Task: estimate the PBEsol result for SnGeSi4N8 [Pm].
Answer: conduction-band effective mass 0.43 mₑ

Q: What does PBE give for W2CdMgO8 [P2] (+3.6% strain along [001], no Poisson relaxation)?
A: The conduction-band effective mass is 2.10 mₑ.

Task: estimate the mBJ result for Zn3CdMg2Se6 [P3m1].
Answer: conduction-band effective mass 0.23 mₑ

Q: What does PBEsol+U give for gahnite (Al2ZnO4) (-1.2% biaxial strain parallel to (001))?
A: The conduction-band effective mass is 0.36 mₑ.

Task: estimate the PBE+D3(BJ) result for CaK2H2Cl2 [P4/mmm].
Answer: conduction-band effective mass 0.83 mₑ

Task: estimate the PBEsol result for orthorhombic Ba2SiO4 (P = 1.5 GPa).
Answer: conduction-band effective mass 0.68 mₑ

Task: estimate the revPBE result for SnHf2Pb3O9 [Cm] (remark: doubtful).
Answer: conduction-band effective mass 0.36 mₑ

Task: estimate the PBE result for KLi2AuO2 [P1].
Answer: conduction-band effective mass 1.11 mₑ

Q: What does r2SCAN give for CdTaVO6 [P-1] (P-1 order with 67% unlike pairs) (remark: doubtful)?
A: The conduction-band effective mass is 3.14 mₑ.

Q: What does rSCAN give for HfSiC2 [P3m1] (same cell size and shape as TiSiC2)?
A: The conduction-band effective mass is 0.72 mₑ.

Q: What does optB88-vdW give for InCu7O4 [C2/m] (+2.4% biaxial strain in the (001) plane) (remark: doubtful)?
A: The conduction-band effective mass is 0.96 mₑ.

Q: What does r2SCAN give for MoVTaO8 [Cm] (P = 7.5 GPa)?
A: The conduction-band effective mass is 1.14 mₑ.

Q: What does PBE give for BeCd2ZnSe4 [Pm]?
A: The conduction-band effective mass is 0.11 mₑ.

Q: What does LDA give for MgZn2O3 [Cm] (+1.2% biaxial strain in the (100) plane)?
A: The conduction-band effective mass is 0.22 mₑ.

Q: What does PBE give for Zn4HgS3Se2 [R3m]?
A: The conduction-band effective mass is 0.10 mₑ.

Task: estimate the PBEsol result for Al3GaIn2N6 [Cm] (-0.75% biaxial strain parallel to (001)).
Answer: conduction-band effective mass 0.20 mₑ